Calculated properties

RhCo2Ni [Pmm2]; DFT-PBEsol; electronic DOS in a window of about ±0.2 eV centered on the Fermi energy: 1.036 states/eV per atom; spin polarisation of the electronic states near the Fermi level: -40.02 %; largest single-site spin moment (m_max): 1.884 μ_B
Ta [Im-3m]; DFT-PBE; electronic DOS in a window of about ±0.2 eV centered on the Fermi energy: 1.341 states/eV per atom; mean Fermi velocity ⟨v_F⟩: 5.909 10⁵ m/s
ordered Hf1.5Ti1.5C2 [P3m1, trigonal], at 16 GPa; WC; electronic DOS in a window of about ±0.2 eV centered on the Fermi energy: 0.385 states/eV per atom
CdB4Si [Pmmm]; r2SCAN+rVV10; electronic DOS in a window of about ±0.2 eV centered on the Fermi energy: 0.189 states/eV per atom
Ni4PtPd2Fe [P4mm, tetragonal], on the lattice of FeCo2PtNi4; DFT (r2SCAN); electronic DOS in a window of about ±0.2 eV centered on the Fermi energy: 0.917 states/eV per atom; spin polarisation of the electronic states near the Fermi level: -65.69 %; largest single-site spin moment (m_max): 3.167 μ_B
TiPt2Al3 [P-3m1]; DFT (r2SCAN); electronic DOS in a window of about ±0.2 eV centered on the Fermi energy: 0.701 states/eV per atom
CrMo3CN3 [Pm, monoclinic], at 1.5 GPa; SCAN; electronic DOS in a window of about ±0.2 eV centered on the Fermi energy: 0.522 states/eV per atom
GaIn2NAs2 [P3m1, trigonal], at 4.5 GPa; r2SCAN+rVV10; electronic DOS in a window of about ±0.2 eV centered on the Fermi energy: 0.137 states/eV per atom